Calculated properties

TiVO4 in I-4m2, +0.75% biaxial strain in the (001) plane | PBEsol | V/N: 11.0 Å³ per atom
PtRu in R-3m, No. 166 | SevenNet-l3i5 (machine-learned potential) | G_VRH: 69.53 GPa | VRH-averaged elastic modulus E: 192.8 GPa | elastic stiffness constant C11: 366.8 GPa | elastic stiffness constant C12: 234.6 GPa | elastic stiffness constant C13: 218.4 GPa | elastic stiffness constant C33: 478.7 GPa
AuSnSb in P4_222, No. 93 | LDA (remark: doubtful: it includes the strain energy of another functional's geometry) | energy relative to the F-43m ordering: 17.59 meV/atom
Cd2SnGeP4 in P1, No. 1 | HSE06 (remark: doubtful: it includes the strain energy of another functional's geometry) | energy relative to the I-4 ordering: 59.68 meV/atom